According to r²SCAN+rVV10 with PBEsol's Born charges and ε∞, anatase-type TiO2 with Ti-site co-doping by 1 Lu and 1 Ta per 8 formula units (lowest arrangement found, stress-free, space group P2, the ideal anatase cell's axes a ≤ b, single domain at 0 K and fixed strain) (remark: this method missed its lab check; functionals disagree over twofold along one direction; functionals disagree on whether it's polar; the cell is polar, so this may be a frozen ferroelectric's response; its symmetry isn't settled) has a mean zero-frequency dielectric permittivity ε(0) of 52.1, an a-axis static dielectric constant of 66.0, a total (electronic + ionic) dielectric constant along b of 66.0 and a static permittivity parallel to the c axis of 24.1.